First-principles data

Crystal	Symmetry	Case	Functional	Remark	Result
SbB3N4	Pmm2	on the lattice of AlB3N4	DFT (LDA)	-	density of states within about 0.2 eV of the Fermi energy 0.342 states/eV per atom
PdAuSn4Sb4	#21	-	DFT-PBE	-	density of states within about 0.2 eV of the Fermi energy 0.493 states/eV per atom
RuNbN2	P3m1	at 9 GPa	DFT-PBEsol	-	density of states within about 0.2 eV of the Fermi energy 0.377 states/eV per atom; ⟨vF⟩ 5.390 10⁵ m/s
B2 TiNi	Pm-3m	-	DFT-PBE	-	density of states within about 0.2 eV of the Fermi energy 1.422 states/eV per atom
rock-salt ScAs	Fm-3m	-	DFT-PBEsol	-	density of states within about 0.2 eV of the Fermi energy 0.138 states/eV per atom
VNbO4	#65	-	DFT-PBEsol	-	density of states within about 0.2 eV of the Fermi energy 0.571 states/eV per atom; spin polarization P close to the Fermi level 82.51 %; highest spin moment of any atom 1.486 Bohr magnetons
TaAg3	Pm-3m	+3% uniaxial strain along [111], other dimensions held	DFT (LDA)	-	density of states within about 0.2 eV of the Fermi energy 1.936 states/eV per atom
tetragonal WSi2	I4/mmm	-1% uniaxial strain along [100]	PBE+SOC	-	density of states within about 0.2 eV of the Fermi energy 0.089 states/eV per atom
Li3Ag3PAs	P3m1	-	DFT-PBEsol	-	density of states within about 0.2 eV of the Fermi energy 0.050 states/eV per atom
NbWGeSi3	#38	-	DFT-PBE	-	density of states within about 0.2 eV of the Fermi energy 0.267 states/eV per atom
Pd3NiGe4	#6	external pressure of 10 GPa	DFT-PBEsol	-	density of states within about 0.2 eV of the Fermi energy 0.256 states/eV per atom
GaInN2	#123	-	LAK	doubtful	density of states within about 0.2 eV of the Fermi energy 0.045 states/eV per atom
LaBi2Pb	#123	-	BLYP	-	density of states within about 0.2 eV of the Fermi energy 0.737 states/eV per atom; ⟨vF⟩ 5.398 10⁵ m/s
Co3Ag3Sn2	#160	ferromagnetic configuration	DFT (LDA)	-	density of states within about 0.2 eV of the Fermi energy 0.947 states/eV per atom; spin polarization P close to the Fermi level -51.69 %; highest spin moment of any atom 1.638 Bohr magnetons
Li2AgNbO4	P-6m2	-	DFT-PBE	-	density of states within about 0.2 eV of the Fermi energy 0.189 states/eV per atom
GeSb2SeTe3	R3m	-	rev-vdW-DF2	doubtful	density of states within about 0.2 eV of the Fermi energy 0.248 states/eV per atom